Calculated properties

Compound & Space group & Functional & Result & measured \\
\hline
Hf2TiNbN4 & Pmmm & DFT (PBEsol) & lattice constant a 3.104 Å; lattice constant b 4.402 Å; lattice constant c 6.245 Å; density 10.78 g/cm³; mean distance to the nearest neighbour 2.182 Å & - \\
Gd3Fe11Si4 & P6/mmm & PBE+U & lattice constant a 5.158 Å; lattice constant c 11.33 Å & - \\
ordered Cd0.5Hg0.5Te & P3m1 & DFT-LDA & volume 33.5 Å³/atom & - \\
Ni3Si & Pm-3m & DFT (PBE) & lattice constant a 3.505 Å; density 7.871 g/cm³; mean distance to the nearest neighbour 2.479 Å & a = 3.504 Å (Cu3Au type), density 7.87 g/cm³ \\